- thermal ALD of NbSi2 on Si-terminated NbSi2(10-12) from NbCp(CO)4, then SiH4, doses: 10 Pa for 2 s then 100 Pa for 10 s, with 5 s purges: a mean-field microkinetic model on r2SCAN+rVV10//rev-vdW-DF2 (worse than guessing on published processes) (remark: this model missed its lab check; the model has no sink for the precursor's carbon, so any that stays limits growth; saturation is unsure, as dense layers rebuild the surface; no growth of NbSi2, with solid SiC favoured; that may be false, as this functional puts deposition too far uphill) net growth per cycle (GPC) of Nb at 100 °C 0.00 atoms/nm², net growth per cycle (GPC) of Si at 100 °C 0.00 atoms/nm², net growth per cycle (GPC) of Nb at 200 °C 0.00 atoms/nm², net growth per cycle (GPC) of Si at 200 °C 0.00 atoms/nm², net growth per cycle (GPC) of Nb at 300 °C 0.00 atoms/nm², net growth per cycle (GPC) of Si at 300 °C 0.00 atoms/nm²